Within PBEsol on HSE06 bands + spin-orbit coupling, tetragonal PbTiO3 (P4mm) is found to have an isotropically averaged hole mobility (T = 300 K) of 74.52 cm²/(V s), a 300 K ab-plane hole mobility μh of 93.68 cm²/(V s), a 300 K hole mobility along the crystallographic c axis of 36.21 cm²/(V s), a mean in-plane hole mobility at room temperature (plane of strain) of 93.68 cm²/(V s) and an out-of-plane hole mobility at room temperature (normal to the strain plane) of 36.21 cm²/(V s). Al2AsSb (P-4m2) was studied in PBEsol on HSE06 bands + spin-orbit coupling (remark: doubtful), where its isotropically averaged hole mobility (T = 300 K) equals 482.7 cm²/(V s), its 300 K ab-plane hole mobility μh equals 546.8 cm²/(V s), its 300 K hole mobility along the crystallographic c axis equals 354.5 cm²/(V s), its mean in-plane hole mobility at room temperature (plane of strain) equals 546.8 cm²/(V s) and its out-of-plane hole mobility at room temperature (normal to the strain plane) equals 354.5 cm²/(V s). When unstrained InN (wurtzite, P63mc) is measured, the hole mobility is 30 cm²/(V s) (300 K). wurtzite InN (P63mc) (+1% uniaxial strain along [0001]) was studied in PBEsol on HSE06 bands + spin-orbit coupling, where its isotropically averaged hole mobility (T = 300 K) equals 56.48 cm²/(V s), its 300 K mobility of holes in the loading direction equals 45.86 cm²/(V s) and its average μh normal to the stress axis at room temperature equals 61.79 cm²/(V s). Within PBEsol on HSE06 bands + spin-orbit coupling, CaAlSiH (P3m1) is found to have an isotropically averaged hole mobility (T = 300 K) of 359.7 cm²/(V s), a 300 K ab-plane hole mobility μh of 419.0 cm²/(V s), a 300 K hole mobility along the crystallographic c axis of 240.9 cm²/(V s), a mean in-plane hole mobility at room temperature (plane of strain) of 419.0 cm²/(V s) and an out-of-plane hole mobility at room temperature (normal to the strain plane) of 240.9 cm²/(V s).